Simulation summary

When MnBe₆Al₂ in Imm2, No. 44 is calculated with r2SCAN, the largest atomic magnetic moment is 2.14 Bohr magnetons, the saturation magnetization is 0.00 T, the unsigned degree of spin polarisation at EF is 0.00 % and the E(lowest non-FM order) − E(FM) is -221.8 meV per magnetic atom.
When dicalcium cuprate (Ca₂CuO₃) in Immm, No. 71 is calculated with r2SCAN, the largest atomic magnetic moment is 0.48 Bohr magnetons, the saturation magnetization is 0.00 T and the E(lowest non-FM order) − E(FM) is -84 meV per magnetic atom. Experiment gives it an ordered moment of 0.1 μB (for Cu, approximate value).
When Al₂TiS₄ in Fd-3m, No. 227 is calculated with r2SCAN+rVV10, the largest atomic magnetic moment is 1.31 Bohr magnetons, the saturation magnetization is 0.00 T, the unsigned degree of spin polarisation at EF is 0.00 % and the E(lowest non-FM order) − E(FM) is -6 meV per magnetic atom.
We ran r2SCAN on Sr₂O₂(O₂) in C2/m, No. 12 and found that its largest atomic magnetic moment is 0.49 Bohr magnetons, its saturation magnetization is 0.00 T and its E(lowest non-FM order) − E(FM) is -12 meV per magnetic atom.